Calculations on initially adsorbate-free monoclinic HfO₂(001) (restructured, HBr uptake of 11.4 molecules nm⁻²) (1.05 nm² surface cell) with r2SCAN+rVV10 (remark: a rebuilt layer, which a real surface needn't reach; from a provisional projection) yield a mean ICOHP per Br-Hf bond, added Br with 1 Hf neighbors of -4.41 eV and an ICOBI bond index of the Br–Hf bonds, averaged over added Br with Hf coordination number 1 of 0.83.